DFT results

Crystal	Case	Functional	Result
first transition state in the aqueous oxidation of the Si-P bond of SiH2(OH)-PH2 (a cluster model of phosphorus-doped silicon) by H2O2 with F⁻	3 further explicit waters, etchant at 1 mol/L, its parts already together, multistep oxidation; at this point: Si-O forms and H transfer	B3LYP-D4/C-PCM	Si–P distance to the leaving group 2.280 Å; abs(ν<sub>imag</sub>) 73 1/cm; Si···O distance for the bond being formed 2.021 Å; angle θ between the incipient bond and the bond to the leaving group (LG) 90 °
the second transition state in the aqueous cleavage of the Si-P bond of SiH2(OH)-PH2 (a cluster model of phosphorus-doped silicon) by HF2⁻ with NH4⁺	3 further explicit waters, etchant at 1 mol/L, its parts already together, associative path; at this point: Si-P breaks and 2 H transfers	B3LYP-D4/C-PCM	Si–P distance to the leaving group 2.559 Å; abs(ν<sub>imag</sub>) 947 1/cm